First-principles data

* SiGe (F-43m) with O on 1.56% of the Ge sites (3.7×10²⁰ cm⁻³), ordered alloy, periodic array of neutral dopants, at the undoped r2SCAN lattice, site symmetry mm2, no spin-orbit coupling: TASK on r2SCAN geometries (remark: not checked against measurements) calculated band gap of the undoped host 1.106 eV
* cluster of 2 Ni atoms on a MoTe2 monolayer: r2SCAN+rVV10 (remark: this method missed its lab check; reactions weren't searched for, so a lower one may exist) energy of a form that breaks surface bonds, relative to the lowest intact form -1.11 eV
* F-terminated α-Al2O3(0001) (10.2 F/nm²), reaction Al(OiPr)2* + F* + iPrOH(g) → Al(OiPr)3* + HF(g) at a top Al atom (originally bonded to 3 F and 3 O), rebuilt surface geometry, in-plane cell area 1.37 nm²: HSE06-D3(BJ)//r2SCAN+rVV10 (remark: not checked against measurements; the surface has many rebuilt forms, and lower ones may exist) reaction energy of the ligand's uptake -0.01 eV
* amorphous In-Ga-Zn oxide (In:Ga:Zn = 2:1:3), In atom (neighbours O at 2.12, 2.17, 2.17, 2.23, 2.32 and 2.53 Å; nearest metal In at 3.26 Å; 5.07 Å from the defect) at an O vacancy holding one H (charge 0; as H on metal; the missing O was bonded to 1 In and 2 Zn; nearest metals Zn at 1.9 Å, In at 2.2 Å, Zn at 2.2 Å, In at 2.8 Å and Zn at 3.1 Å): r2SCAN (remark: a learned potential made the glass; it may ionize in a larger cell; this form is never the stable one in HSE06) net s spin on the atom (in its PAW sphere) 0.003 electrons, net p spin on the atom (in its PAW sphere) 0.000 electrons, net d spin on the atom (in its PAW sphere) 0.000 electrons
* non-crystalline In-Zn oxide of metal composition In:Zn = 1:2, O atom (neighbours Zn at 1.97 Å (which has 4 O), Zn at 2.06 Å (5 O), In at 2.17 Å (6 O), Zn at 2.41 Å (4 O); 2.59 Å from the defect) at an O vacancy with one H 2.6 Å away (charge -1; as H on metal; the missing O was bonded to 2 In and 1 Zn; the metals nearest to the vacant site are Zn at 1.7 Å, In at 1.7 Å, In at 1.9 Å, In at 3.2 Å and Zn at 3.7 Å): HSE06 ΔSCF on r2SCAN geometries (remark: not checked against measurements; a learned potential made the glass; metals trap two of the electrons, and in HSE06 such forms are almost never as stable as charge +1; without the cell's charged background, about 0.2 eV higher per unit of positive charge) core-level O 1s binding-energy shift (relative to its element's mean in the defect-free film) -0.73 eV
* planar-constrained hexagonal h-ZnO with 8.33% of the cations replaced by Be, epitaxially strained to the (0001) plane of the wurtzite phase at +3% biaxial strain, single Zn44Be4O48 SQS: PBEsol (remark: not checked against measurements) lattice constant a 3.277 Å, lattice constant c 4.698 Å
* amorphous InGaZnO4 (a-InGaZnO4), O atom (of those within 4 Å) whose 1s level changes most at interstitial H (charge -1): HSE06 on r2SCAN geometries (remark: such values missed their lab check; a learned potential made the glass; some sites aren't minima in HSE06; some sites include a lasting rearrangement of the glass; most sites probably have a lower form) size of the quadrupole coupling C_Q of ¹⁷O (mean over the 4 sites where it's bonded to 1 In and 2 Ga) 5.19 MHz, size of the quadrupole coupling C_Q of ¹⁷O (mean over the 5 sites where it's bonded to 1 In, 1 Ga and 1 Zn) 4.55 MHz
* perovskite BaTiO3 with 1 Ca for Ba and 1 Zr for Ti in 8 formula units, one quasi-random cell, stress-free, space group R3m, pseudocubic axes a ≤ b ≤ c, single domain at 0 K and fixed strain: LDA (remark: the same calculation in r2SCAN+rVV10 missed its lab check; the cell is polar, so this may be a frozen ferroelectric's response) lowest principal static permittivity 37.1, middle principal static permittivity 92.4, highest principal static permittivity 92.4
* near-interfacial H_i defect in the SiO2-on-4H-SiC(11-20) structure, 0.1 Å into the amorphous SiO2 from interface 1, bonded to 1 C at charge +1, bonded to 2 Si at charge -1, Fermi level at the VBM of 4H-SiC, against H2 molecules: HISS (remark: one site in one model; its depth differs with its charge; not checked against measurements) formation energy (charge -1) 4.46 eV
* α-quartz SiO2(0001) with 9.7 × 10¹⁴ F atoms/cm², etch step (*O)2SiF2 + HF(g) + H2O(g) → (*O)SiF3 + *OH + H2O(g) (HF breaking the Si-O back bond, with H2O as the proton's relay), computational cell spanning 1.44 nm² in the surface plane: HSE06-D3(BJ)//r2SCAN+rVV10 (remark: one edge is a state of the slab's back) calculated gap of the thin slab with its surface states (before the step) 7.75 eV, highest occupied level of the slab (before the step, relative to vacuum) -10.33 eV, lowest unoccupied level of the slab (before the step, relative to vacuum) -2.58 eV
* CH3CHCH2* → CH2CHCH2* + H* on the Al-terminated Ni2Al3(10-11) surface: harmonic transition-state theory on rev-vdW-DF2 (remark: this method missed its lab check on barriers) log10 of the forward rate constant in s⁻¹ (200 °C) 3.3, log10 of the forward rate constant in s⁻¹ (300 °C) 5.0, log10 of the forward rate constant in s⁻¹ (400 °C) 6.2, log10 of the backward rate constant in s⁻¹ (300 °C, per site at unit coverages) 3.4, log10 of the reaction probability per collision from the gas (300 °C) 0.0
* parallel bilayer of GaSe-type AlS on GaS with its upper layer shifted 7/12 of the cell's long diagonal from AbbA AbbA stacking, sites lettered from the bottom, anions in capitals, strained to a common lattice, AbbA BccB is at 1/3: r2SCAN+rVV10 (remark: not checked against measurements) energy relative to AbbA BccB stacking 6.84 meV per unit cell, interlayer spacing between the facing atomic planes 3.287 Å, electrostatic potential step (vacuum above minus below) 24.1 mV
* Si on Hf's site near the interface of monoclinic HfO2(001) on amorphous SiO2, interface 2 + 0.4 Å into m-HfO2, 7 oxygen neighbours: r2SCAN (remark: one site in one model; shallow levels aren't counted; includes a wider rearrangement of the stack) stable charge with the Fermi level at the VBM of monoclinic HfO2 2 e, stable charge with the Fermi level at the CBM of monoclinic HfO2 -2 e
* monoclinic HfO2 in P21/c, Nb on Hf's site next to Sc on Hf's site, charge -1, spin 1/2, about C1 symmetry, nucleus: Hf with 7 O at 2.02 to 2.26 Å, 3.39 Å from the atom with the most spin: PBEsol on HSE06 geometries net spin on the atom (in its Voronoi cell) 0.012 electrons
* Si(001)-(2×1), otherwise clean, 1 subsurface Ge atom under the site, reaction SiH2Cl* → SiH2* + Cl* (decomposition of an adsorbed fragment; the group's Cl moves to a surface Si atom that is three or more bonds from its site, and its Si atom bonds to a surface Si atom that is two bonds from its site) at the two atoms of one dimer (Si-SiH2Cl and Si-Cl), cell cross-section 2.36 nm² parallel to the surface: RPBE//r2SCAN+rVV10 (remark: not checked against measurements; a state with two lone dangling bonds may have a lower, spin-polarized form; the reference surface relaxed to a lower form) reaction energy -0.29 eV
* wurtzite AlN with Mg on 25% of the cation sites and Hf on 25% of the cation sites, with the dopants filling whole columns along c, stress-free, Al24Mg12Hf12N48 cell: HSE06 (remark: the same calculation in r2SCAN+rVV10 missed its lab check) electromechanical coupling kt² 23.2 %